DFT results

Rb$_{2}$Nb$_{3}$Cl$_{9}$ (rubidium niobium chloride) (space group C2/m), absolute temperature 600 K
functional: r²SCAN+rVV10
κ$_{L}$: 0.33 W m⁻¹ K⁻¹
lattice thermal conductivity κ$_{pure}$ of isotopically pure material: 0.33 W m⁻¹ K⁻¹
lattice thermal conductivity at a grain size of 100 nm: 0.32 W m⁻¹ K⁻¹
phonon thermal diffusivity: 0.21 mm²/s
isochoric heat capacity Cv: 1.56 MJ/(m³ K)
mode-heat-capacity-weighted average anharmonic linewidth as a percentage of frequency: 7.6

Tl2PbZrS4 (space group C2/c), at 300 K
functional: r²SCAN+rVV10
a-axis lattice thermal conductivity: 0.83 W m⁻¹ K⁻¹
lattice thermal conductivity κ$_{l}$ in the b direction: 1.0 W m⁻¹ K⁻¹
lattice thermal conductivity κ$_{l}$ in the c direction: 0.99 W m⁻¹ K⁻¹

Cr$_{3}$Ca$_{5}$O$_{12}$Cl (space group P6$_{3}$), absolute temperature 300 K
functional: r²SCAN+U
κ$_{L}$: 1.4 W m⁻¹ K⁻¹
lattice thermal conductivity κ$_{pure}$ of isotopically pure material: 1.4 W m⁻¹ K⁻¹
lattice thermal conductivity at a grain size of 100 nm: 1.3 W m⁻¹ K⁻¹
phonon thermal diffusivity: 0.62 mm²/s
isochoric heat capacity Cv: 2.26 MJ/(m³ K)
mode-heat-capacity-weighted average anharmonic linewidth as a percentage of frequency: 4.7

SnCdCu$_{2}$Te$_{2}$S$_{2}$ (space group Fmm2), absolute temperature 300 K
functional: r²SCAN+rVV10
a-axis lattice thermal conductivity: 4.2 W m⁻¹ K⁻¹
lattice thermal conductivity κ$_{l}$ in the b direction: 3.7 W m⁻¹ K⁻¹
lattice thermal conductivity κ$_{l}$ in the c direction: 2.5 W m⁻¹ K⁻¹

CrPdSbO$_{6}$ (space group P4$_{2}$nm), absolute temperature 600 K
functional: r²SCAN+U
κ$_{L}$: 12 W m⁻¹ K⁻¹
lattice thermal conductivity κ$_{pure}$ of isotopically pure material: 12 W m⁻¹ K⁻¹
lattice thermal conductivity at a grain size of 100 nm: 8.5 W m⁻¹ K⁻¹
phonon thermal diffusivity: 3.4 mm²/s
isochoric heat capacity Cv: 3.50 MJ/(m³ K)
mode-heat-capacity-weighted average anharmonic linewidth as a percentage of frequency: 1.6

AgMgNiF$_{6}$ (silver magnesium nickel fluoride) (space group C2/c), absolute temperature 300 K
functional: r²SCAN+U
κ$_{L}$: 4.1 W m⁻¹ K⁻¹
lattice thermal conductivity κ$_{pure}$ of isotopically pure material: 4.1 W m⁻¹ K⁻¹
lattice thermal conductivity at a grain size of 100 nm: 3.3 W m⁻¹ K⁻¹
phonon thermal diffusivity: 1.4 mm²/s
isochoric heat capacity Cv: 2.86 MJ/(m³ K)
mode-heat-capacity-weighted average anharmonic linewidth as a percentage of frequency: 2.2

rhombohedral SrHf(BO₃)₂ (space group R-3, rhombohedral), at 600 K
functional: DFT-r2SCAN
a-axis lattice thermal conductivity: 3.0 W m⁻¹ K⁻¹
lattice thermal conductivity κ$_{l}$ in the b direction: 3.0 W m⁻¹ K⁻¹
lattice thermal conductivity κ$_{l}$ in the c direction: 1.8 W m⁻¹ K⁻¹

ZnYSbO (space group P4/nmm), absolute temperature 300 K
functional: DFT-r2SCAN
κ$_{L}$: 2.7 W m⁻¹ K⁻¹
lattice thermal conductivity κ$_{pure}$ of isotopically pure material: 2.7 W m⁻¹ K⁻¹
lattice thermal conductivity at a grain size of 100 nm: 2.1 W m⁻¹ K⁻¹
phonon thermal diffusivity: 1.4 mm²/s
isochoric heat capacity Cv: 1.93 MJ/(m³ K)
mode-heat-capacity-weighted average anharmonic linewidth as a percentage of frequency: 3.4

orthorhombic SmF$_{3}$, absolute temperature 600 K
functional: DFT-r2SCAN
κ$_{L}$: 2.4 W m⁻¹ K⁻¹
lattice thermal conductivity κ$_{pure}$ of isotopically pure material: 2.4 W m⁻¹ K⁻¹
lattice thermal conductivity at a grain size of 100 nm: 2.1 W m⁻¹ K⁻¹
phonon thermal diffusivity: 0.77 mm²/s
isochoric heat capacity Cv: 3.12 MJ/(m³ K)
mode-heat-capacity-weighted average anharmonic linewidth as a percentage of frequency: 5.8

orthorhombic K₂ZnSiSe₄ (space group Fddd, orthorhombic), at 300 K
functional: r²SCAN+rVV10
a-axis lattice thermal conductivity: 1.0 W m⁻¹ K⁻¹
lattice thermal conductivity κ$_{l}$ in the b direction: 0.37 W m⁻¹ K⁻¹
lattice thermal conductivity κ$_{l}$ in the c direction: 0.45 W m⁻¹ K⁻¹

LaSbO$_{4}$ (space group P2$_{1}$/c), absolute temperature 600 K
functional: DFT-r2SCAN
κ$_{L}$: 1.6 W m⁻¹ K⁻¹
lattice thermal conductivity κ$_{pure}$ of isotopically pure material: 1.6 W m⁻¹ K⁻¹
lattice thermal conductivity at a grain size of 100 nm: 1.4 W m⁻¹ K⁻¹
phonon thermal diffusivity: 0.63 mm²/s
isochoric heat capacity Cv: 2.59 MJ/(m³ K)
mode-heat-capacity-weighted average anharmonic linewidth as a percentage of frequency: 3.8

monoclinic GeAs, absolute temperature 300 K
functional: r²SCAN+rVV10
κ$_{L}$: 14 W m⁻¹ K⁻¹
lattice thermal conductivity κ$_{pure}$ of isotopically pure material: 15 W m⁻¹ K⁻¹
lattice thermal conductivity at a grain size of 100 nm: 6.8 W m⁻¹ K⁻¹
phonon thermal diffusivity: 8.9 mm²/s
isochoric heat capacity Cv: 1.63 MJ/(m³ K)
mode-heat-capacity-weighted average anharmonic linewidth as a percentage of frequency: 0.44

BaSeS$_{2}$ (space group P$\bar{4}$2$_{1}$m), absolute temperature 600 K
functional: r²SCAN+rVV10
a-axis lattice thermal conductivity: 1.1 W m⁻¹ K⁻¹
lattice thermal conductivity κ$_{l}$ in the b direction: 1.1 W m⁻¹ K⁻¹
lattice thermal conductivity κ$_{l}$ in the c direction: 1.0 W m⁻¹ K⁻¹

CoTeO$_{4}$ (space group P2/m), absolute temperature 300 K
functional: r²SCAN+U+rVV10
κ$_{L}$: 14 W m⁻¹ K⁻¹
lattice thermal conductivity κ$_{pure}$ of isotopically pure material: 15 W m⁻¹ K⁻¹
lattice thermal conductivity at a grain size of 100 nm: 9.4 W m⁻¹ K⁻¹
phonon thermal diffusivity: 5.7 mm²/s
isochoric heat capacity Cv: 2.55 MJ/(m³ K)
mode-heat-capacity-weighted average anharmonic linewidth as a percentage of frequency: 1.8

FeTi$_{2}$O$_{10}$P$_{2}$ (space group P2$_{1}$/c), absolute temperature 600 K
functional: r²SCAN+U
a-axis lattice thermal conductivity: 2.3 W m⁻¹ K⁻¹
lattice thermal conductivity κ$_{l}$ in the b direction: 2.4 W m⁻¹ K⁻¹
lattice thermal conductivity κ$_{l}$ in the c direction: 2.0 W m⁻¹ K⁻¹

Sc$_{2}$Se$_{2}$S (space group Immm), absolute temperature 600 K
functional: DFT-r2SCAN
κ$_{L}$: 4.3 W m⁻¹ K⁻¹
lattice thermal conductivity κ$_{pure}$ of isotopically pure material: 4.3 W m⁻¹ K⁻¹
lattice thermal conductivity at a grain size of 100 nm: 3.1 W m⁻¹ K⁻¹
phonon thermal diffusivity: 2.4 mm²/s
isochoric heat capacity Cv: 1.75 MJ/(m³ K)
mode-heat-capacity-weighted average anharmonic linewidth as a percentage of frequency: 3.6